Calculated properties

## ordered HfS0.5Se1.5 in No. 11, nanosheet, 2 layers
MACE-MPA-0+D3(BJ) (machine-learned potential) results
cleaving energy: 0.46 J m-2

## MgBi2Te4 in R-3m, sheet, 2 layers
r²SCAN+rVV10 results
cleaving energy: 0.30 J m-2

## ScSbSe3 in No. 160, nanosheet, 1 layer
rev-vdW-DF2 results
cleaving energy: 0.37 J m-2

## LuSbI6 in No. 5, nanosheet, 1 layer
rVV10 results
cleaving energy: 0.25 J m-2